Calculated properties

Ag<sub>3</sub>CuS<sub>2</sub> (space group I4<sub>1</sub>/a, no. 88); r²SCAN; copper electric field gradient (V<sub>zz</sub>) -7.96 ×10²¹ V/m²; EFG asymmetry parameter η at the Cu site 0.13; Cu NQCC (absolute value) 42.4 MHz; highest ν<sub>NQR</sub>(Cu) 21.2 MHz; sulfur electric field gradient (V<sub>zz</sub>) 3.41 ×10²¹ V/m²; EFG asymmetry parameter η at the S site 0.93
Sc<sub>3</sub>Au<sub>2</sub>Al (space group P4/mmm, no. 123); r²SCAN; Fermi-level DOS projected onto Sc 3d orbitals (per eV per Sc atom) 0.69; Fermi-level DOS projected onto Au 5d orbitals (per eV per Au atom) 0.085; Fermi-level DOS projected onto Al 3p orbitals (per eV per Al atom) 0.17
BaLaPd<sub>8</sub>B<sub>2</sub> (space group P6/mmm, no. 191); r²SCAN; unscreened Drude plasma energy 3.37 eV; smallest eigenvalue of the unscreened plasma frequency tensor 2.59 eV; first (lowest) plasmon energy 8.79 eV; solar-weighted absorptance of an optically thick sample 45 %; luminous transmittance of a 10 nm thick film 24 %; spectral extent of optical hyperbolicity 0.00 eV
RbCeMnS<sub>3</sub> (space group Cmcm, no. 63); r2SCAN+rVV10; nearest-neighbour Mn–S distance 2.35 Å; nearest-neighbour Ce–S distance 2.85 Å; nearest-neighbour Rb–S distance 3.38 Å
Fr2AgCoF6 (space group Immm); r2SCAN+U; mean Bader effective charge Q<sub>B</sub> of Fr 0.94 e; mean Bader effective charge Q<sub>B</sub> of Ag 0.82 e; mean Bader effective charge Q<sub>B</sub> of Co 1.95 e; mean Bader effective charge Q<sub>B</sub> of F -0.78 e
NpP<sub>2</sub>ClO<sub>8</sub> (space group C2/m, no. 12); r²SCAN; mean atomic volume 16.7 Å³/atom
Mn2TaGe (space group I4/mmm); r²SCAN; C<sub>abs</sub>/V of a small sphere in water (400–700 nm) 13 μm²/μm³; C<sub>abs</sub>/V of a small sphere in water (700–1350 nm) 3.5 μm²/μm³
Sc2Ag4In3 (space group P-3m1); r²SCAN; C<sub>abs</sub>/V of a small sphere in water (400–700 nm) 16 μm²/μm³; C<sub>abs</sub>/V of a small sphere in water (700–1350 nm) 4.4 μm²/μm³
K<sub>2</sub>SnAs<sub>2</sub>S<sub>6</sub> (space group P-3, no. 147); r2SCAN+rVV10; electron effective mass for density of states calculations 0.56 mₑ; N<sub>C</sub> (300 K) 1.1e+19 cm^-3; spacing of the two lowest CBs 1.43 eV; hole effective mass m<sub>h</sub>* 2.2 mₑ; DOS effective mass m*<sub>DOS</sub> (holes) 6.7 mₑ; effective DOS N<sub>v</sub> (T = 300 K) 4.3e+20 cm^-3
K<sub>2</sub>HgSnPo<sub>4</sub> (space group I-42m, no. 121); HSE; calculated band gap E<sub>g</sub> 0.45 eV
Pd<sub>2</sub>ZrO<sub>6</sub> (space group P-31m, no. 162); r2SCAN shifted to the HSE06 gap; refractive index at 589 nm (E ⊥ c) 2.99; refractive index at 589 nm for light polarized along c 2.85
Ba3Ce2PaP6 (space group C2/m); HSE; calculated energy gap for one spin direction 1.00 eV
Sc<sub>6</sub>Ge<sub>2</sub>PTe<sub>3</sub> (space group C2/m, no. 12); r²SCAN (remark: metallic, and in good metals electrons carry most of the heat); Pugh ratio (K/G) 1.51; compressional wave velocity 5.35 km/s; transverse elastic wave velocity v<sub>t</sub> 3.17 km/s; average sound velocity 3.51 km/s; θ<sub>Debye</sub> 369 K; theoretical minimum κ<sub>L</sub> 0.81 W/m·K
IrPtGe<sub>6</sub>S<sub>2</sub> (space group P-1, no. 2), 193Ir Mössbauer spectroscopy; r²SCAN; isomer shift (IS) at the Ir site relative to Ir metal 0.07 mm/s
C<sub>14</sub>H<sub>42</sub>CdN<sub>4</sub>O<sub>16</sub> (space group C2, no. 5); r2SCAN + spin-orbit coupling; hole-band spin splitting 0.00 meV; conduction-electron spin splitting 0.00 meV
Sc<sub>2</sub>Zr (space group Cmcm, no. 63); r²SCAN; reflectivity for light of wavelength 450 nm 58 %; reflectivity for light of wavelength 550 nm 56 %; reflectivity for light of wavelength 633 nm 58 %; reflectivity for light of wavelength 650 nm 57 %